Computed values

Within DFT-r2SCAN, the indium aluminum arsenide In₆AlAs₇ [#160] is found to have a hole effective mass (harmonic mean over directions) of 0.064 mₑ.

Within DFT-HSE06, HfGeO₄ [#119] is found to have a calculated minimum direct band gap of 5.239 eV, a G_Hill of 66.00 GPa, a Hill-averaged Young's modulus of 178.2 GPa, an elastic stiffness c11 of 338.2 GPa, an elastic stiffness c12 of 112.6 GPa and an elastic stiffness c13 of 149.6 GPa.